Simulation summary

Q: What does r2SCAN ΔSCF on r2SCAN+rVV10 geometries give for a surface Ti atom (bonded to 5 O, and to N of the adsorbate; 1.5 Å below the adsorbate-free surface's top heavy atom) beside intact adsorbed pyridine on surface-hydroxylated anatase TiO2(001) (4.7 OH_t/nm²) (adsorption density 0.78 nm⁻²) (remark: the real surface's full reconstruction is left out; less sure for a transition metal in a compound)?
A: The Ti 2p3/2 binding energy shift relative to the substrate peak is -0.08 eV, the Ti 2p3/2 core-level shift excluding final-state screening, relative to the same line of the substrate is -0.19 eV and the final-state component of the Ti 2p3/2 CLS (referenced to the substrate line) is 0.11 eV.

Task: estimate the PBEsol ΔSCF on r2SCAN+rVV10 geometries result for a surface Ti atom (bonded to 7 Si, and to N of the adsorbate; 0.2 Å above the adsorbate-free surface's top heavy atom) beside intact adsorbed ZrCp(NMe2)3 on bare C54-TiSi2(001) (coverage 0.64 per nm²) (remark: its lab check passed, but had no case like this; the thin slab distorts; the surface is metastable, as it has a lower form; at best metastable, as a reacted form is lower).
Answer: Ti 2p3/2 binding energy shift relative to the substrate peak 0.72 eV